Calculated properties

When germanium dangling bond with two Ge neighbors and one O neighbor, near the interface between Ge(001) and GeO2 (0.9 Å into the Ge from interface 1, total charge 0, reaction: among the atoms of Ge-H + HCl, a step that breaks Ge-H and O-H and forms Ge-Cl and H-H) is calculated with RPBE (remark: one path at one site in one model; not checked against measurements), the energy of the initial state with respect to a lone neutral passivated site and a free HCl molecule is 1.12 eV.